Computed values

the study of a defect (r2SCAN, against HSE06's band edges) run on Ba2Cu2O3 (space group C2/m), N on O's site finished: defect's classical barrier to capture = 1.68 eV, peak energy of the acceptor's emission = 1.75 eV, defect's formation energy in mid-gap, under the growth that favours it = 2.64 eV
the study of a defect (r2SCAN+rVV10, against HSE06's band edges, with one trapped carrier's self-interaction removed) run on thallium cadmium triiodide (space group #62), Na_Cd center finished: defect's classical barrier to capture = 0.54 eV, defect's formation energy in mid-gap, under the growth that favours it = 0.53 eV, peak energy of the emission = 1.43 eV
the study of a defect (r2SCAN+rVV10, against HSE06's band edges, with one trapped carrier's self-interaction removed) run on rubidium lead tribromide (space group #63), Se_Br center finished: defect's classical barrier to capture = 0.42 eV, defect's formation energy in mid-gap, under the growth that favours it = 0.44 eV, peak energy of the acceptor's emission = 1.22 eV
the study of a defect (r2SCAN+rVV10, against HSE06's band edges, with one trapped carrier's self-interaction removed) run on RbPrS2 (space group R-3m), P on S's site finished: defect's classical barrier to capture = 0.57 eV, peak energy of the emission = 1.07 eV